Calculated properties

DFT-r2SCAN run on CdPbGeO4 [Pmc21, no. 26], cell parameters taken from CdSnGeO4 (remark: without LO-TO splitting) finished: highest optical phonon frequency at Γ = 584 1/cm
DFT (LDA) run on BaSr [Cmmm] (remark: without LO-TO splitting) finished: highest optical phonon frequency at Γ = 95 1/cm